crystal	symmetry	case	method	remark	work function [eV]	measured
ScZrGa2Ge2	Amm2	(010) surface, 7.7 Å film	GGA-PBEsol	-	4.12	-
Hf2SnS3Se3	-	Sb on the Se site (site 3 of 3) in a sheet, site fraction 1/9	GGA-PBE	doubtful	5.46	-
TiVSi4	F222	(110) surface, 6.1 Å film	GGA-PBEsol	-	4.27	-
Sb4PTe5	-	sheet, far configuration	LDA	doubtful	5.38	-
body-centered cubic molybdenum	-	(111) slab, 9.9 Å thick layer	BLYP	-	3.27	work function = 4.55 eV (bcc, single crystal, (111) face)
niobium vanadium silicide NbV2Si6	C222, #21	(001) slab, 19.4 Å thick layer	GGA-PBE	-	4.23	-
tungsten mononitride	P63mc, #186	(10-10) slab, 5.1 Å thick layer	GGA-PBE	-	4.89	WN (phase not stated): work function = 5 eV
cobalt monophosphide	-	(001) film, thickness ≈ 11 Å, As substituted for the outermost P	optB88-vdW	-	5.04	-
trititanium pentoxide	-	(001) film, thickness ≈ 10 Å, W substituted for the outermost Ti	r²SCAN	-	4.42	-
Ti-Mo compound TiMo4	I4/m, #87	(110) slab, 15.0 Å thick layer	LDA	-	3.73	-
BiSb3SeTe5	-	P on the Te site (site 1 of 5) in a sheet, dopant: P, 10%	r²SCAN+D4	-	5.14	-
MgCd3O4	Amm2	(010) surface, 4.3 Å film	r²SCAN	-	5.34	-